Simulation summary

Calculations on H interstitial in amorphous In-Si-Zn-O (In:Si:Zn = 3:1:2) (charge +1 (hydroxyl), O–In bond lengths 2.11, 2.15 and 2.54 Å, H to next O 1.78 Å) with r²SCAN (remark: a learned potential made the glass; this method's wavenumbers just missed their lab check) yield a harmonic wavenumber of the O–H stretching mode of 3308 cm-1, an O-H bond length of 0.987 Å and a Bader atomic charge of H of 0.62 e.
With r²SCAN, we obtain for hydrogen interstitial (H_i) in amorphous In-Ti oxide with In:Ti = 5:1 (charge -1 (hydroxyl), O–In bond lengths 2.14, 2.19 and 2.31 Å, H to next O 1.66 Å) (remark: a learned potential made the glass; this method's wavenumbers just missed their lab check) a harmonic wavenumber of the O–H stretching mode of 3082 cm-1, an O-H bond length of 0.997 Å and a Bader atomic charge of H of 0.61 e.